Calculated properties

Task: estimate the r2SCAN+rVV10 result for AlRbSe₂ (Fddd, No. 70) (at 300 kelvin).
Answer: κ_L 1.0 W/m·K, isotopically pure lattice thermal conductivity 1.0 W/m·K, lattice thermal conductivity of a polycrystal with 100 nm grains 0.92 W/m·K, thermal diffusivity of the lattice 0.80 mm²/s, isochoric heat capacity Cv 1.25 MJ/(m³ K) and anharmonic phonon line width in % of frequency (heat-capacity-weighted average) 3.9

Q: What does r2SCAN+rVV10 give for MoWSe₄ (P6̄m2, No. 187) (at 300 kelvin)?
A: The lattice thermal conductivity along the a axis is 52 W/m·K, the lattice thermal conductivity along the b axis is 52 W/m·K and the κ_L,c is 1.7 W/m·K.

Q: What does r2SCAN+U give for Ni2Ge3O8 (C2/m) (at 600 K)?
A: The κ_L is 8.4 W/m·K, the isotopically pure lattice thermal conductivity is 8.5 W/m·K, the lattice thermal conductivity of a polycrystal with 100 nm grains is 5.6 W/m·K, the thermal diffusivity of the lattice is 2.3 mm²/s, the isochoric heat capacity Cv is 3.69 MJ/(m³ K) and the anharmonic phonon line width in % of frequency (heat-capacity-weighted average) is 3.1.

Task: estimate the r²SCAN result for EuAl2S4 (Cccm) (at 300 K).
Answer: lattice thermal conductivity along the a axis 8.0 W/m·K, lattice thermal conductivity along the b axis 2.1 W/m·K and κ_L,c 2.1 W/m·K